First-principles data

Formula & Space group & System & Theory & Remark & Direct multiphonon capture cross-section at 300 K (electron capture at charge +1) [cm²] \\
\hline
monoclinic hafnium dioxide & P2$_1$/c & H$_{\mathrm{i}}$, total magnetic moment 0 μB for q = +1 and 1 μB for q = 0, metastable configuration at q = 0 & r2SCAN + one-dimensional multiphonon theory with HSE06 coupling & one charge is never the lowest (negative U); one charge would lose its carrier to a band; from an extrapolated curve; near or past the s-wave limit, so it only shows fast capture; such values missed their lab check badly, and real capture can be far faster & 2.2e-15 \\